DFT results

With DFT (r2SCAN), we obtain for EuNbO3 (Imma) a colour parameter L* of 60, an a* value of 12, a color parameter b* of 55 and a chroma C* of 57.
With DFT (r2SCAN), we obtain for ordered Sr0.5Ca0.5Sn (#26) a colour parameter L* of 75, an a* value of 0.00, a color parameter b* of 5 and a chroma C* of 5.
With DFT (r2SCAN), we obtain for Nb2Se2S (#11) a colour parameter L* of 68, an a* value of 2, a color parameter b* of 1 and a chroma C* of 2.
Calculations on GaPt6Sr2Ge (#12) with DFT (r2SCAN) yield a colour parameter L* of 76, an a* value of 2, a color parameter b* of -2 and a chroma C* of 3.
With DFT (r2SCAN), we obtain for Pd5SrP2 (#71) a colour parameter L* of 74, an a* value of -2, a color parameter b* of 4 and a chroma C* of 4.
Calculations on Bi4AuPd3Ba2 (#115) with r²SCAN+rVV10 yield a colour parameter L* of 72, an a* value of 2, a color parameter b* of 4 and a chroma C* of 5.
Calculations on SnIn3O6 (#148) with DFT (r2SCAN) yield a colour parameter L* of 13, an a* value of 16, a color parameter b* of -21 and a chroma C* of 27.
With r²SCAN+rVV10, we obtain for Sr2ZnAs2 (P-6m2) a colour parameter L* of 65, an a* value of 2, a color parameter b* of -2 and a chroma C* of 3.
With DFT (r2SCAN), we obtain for Ni6YAs4 (#187) a colour parameter L* of 73, an a* value of 0.00, a color parameter b* of 3 and a chroma C* of 3.
With DFT (r2SCAN), we obtain for In2RhRu (#123) a colour parameter L* of 74, an a* value of -1, a color parameter b* of 4 and a chroma C* of 4.
Calculations on Sc3Ta2WC6 (C2/m) with DFT (r2SCAN) yield a colour parameter L* of 73, an a* value of 0.00, a color parameter b* of 4 and a chroma C* of 4.
With DFT (r2SCAN), we obtain for GaNb3Si (#65) a colour parameter L* of 76, an a* value of 2, a color parameter b* of 1 and a chroma C* of 2.
With DFT (r2SCAN), we obtain for Co2CaP2 (#164) a colour parameter L* of 80, an a* value of -5, a color parameter b* of 6 and a chroma C* of 8.
Calculations on ZnCuCa2 (#123) with DFT (r2SCAN) yield a colour parameter L* of 75, an a* value of 10, a color parameter b* of 8 and a chroma C* of 13.
With DFT (r2SCAN), we obtain for Al2In2Au6Sr (#12) a colour parameter L* of 87, an a* value of -1, a color parameter b* of 3 and a chroma C* of 3.
With DFT (r2SCAN), we obtain for Co3W (#187) a colour parameter L* of 86, an a* value of -1, a color parameter b* of 4 and a chroma C* of 4.
With DFT (r2SCAN), we obtain for SnAu6CuBa2 (#12) a colour parameter L* of 80, an a* value of -2, a color parameter b* of 8 and a chroma C* of 8.
Calculations on FeVB4 (#191) with DFT (r2SCAN) yield a colour parameter L* of 81, an a* value of 1, a color parameter b* of 7 and a chroma C* of 7.
Calculations on Ir4ScSr2Ge3 (#115) with DFT (r2SCAN) yield a colour parameter L* of 71, an a* value of 4, a color parameter b* of -2 and a chroma C* of 4.
With DFT (r2SCAN), we obtain for Rh4Mg3Sb (#166) a colour parameter L* of 78, an a* value of 0.00, a color parameter b* of 2 and a chroma C* of 2.
Calculations on La2Te (#139) with r²SCAN+rVV10 yield a colour parameter L* of 79, an a* value of -3, a color parameter b* of 19 and a chroma C* of 19.
With DFT (r2SCAN), we obtain for MgPt4Zn8 (I4/mmm) a colour parameter L* of 83, an a* value of 2, a color parameter b* of 14 and a chroma C* of 14.
Calculations on Al7Cu5Zr (#44) with DFT (r2SCAN) yield a colour parameter L* of 81, an a* value of 0.00, a color parameter b* of 0.00 and a chroma C* of 1.
Calculations on Ir5Ru2Ni2 (#2) with DFT (r2SCAN) yield a colour parameter L* of 90, an a* value of 1, a color parameter b* of 2 and a chroma C* of 2.
Calculations on Mo4Ta3 (#166) with DFT (r2SCAN) yield a colour parameter L* of 80, an a* value of 1, a color parameter b* of 2 and a chroma C* of 2.
With DFT (r2SCAN), we obtain for Pt2BaP2 (#129) a colour parameter L* of 73, an a* value of -4, a color parameter b* of 5 and a chroma C* of 6.
Calculations on FeB (#141) with DFT (r2SCAN) yield a colour parameter L* of 75, an a* value of -1, a color parameter b* of 1 and a chroma C* of 1.
With r²SCAN+rVV10, we obtain for Bi4Zn2Ba3 (#12) a colour parameter L* of 74, an a* value of -4, a color parameter b* of -3 and a chroma C* of 5.
Calculations on Nb3SiS6 (#182) with DFT (r2SCAN) yield a colour parameter L* of 73, an a* value of -2, a color parameter b* of 2 and a chroma C* of 3.
With DFT (r2SCAN), we obtain for Ba2Pt3Ga5 (Ibam) a colour parameter L* of 79, an a* value of 0.00, a color parameter b* of 8 and a chroma C* of 8.
Calculations on RuB4 (#59) with DFT (r2SCAN) yield a colour parameter L* of 72, an a* value of -3, a color parameter b* of 2 and a chroma C* of 4.
With DFT (r2SCAN), we obtain for Sc4AsP2S (#10) a colour parameter L* of 66, an a* value of -2, a color parameter b* of -2 and a chroma C* of 3.